First-principles data

Compound & Theory & Reactant Ge-C distance to the leaving group [Å] & Total Mayer-Wiberg bond order to the leaving ligand & Relaxed force constant of the cleaved bond, before cleavage [N/m] & Σq_Bader over the atoms of the leaving ligand, reactant state [e] & D_e to unrelaxed fragments [kJ/mol] \\
\hline
gas-phase reaction Ge(CH2tBu)Cl3 → GeCl3 + CH2tBu & PBE0-D3(BJ) & 1.939 & 0.88 & 248 & -0.19 & 352 \\
the gas-phase reaction GeMe3(nBu) → GeMe3 + nBu & PBE0-D3(BJ) & 1.959 & 0.89 & 250 & -0.39 & 361 \\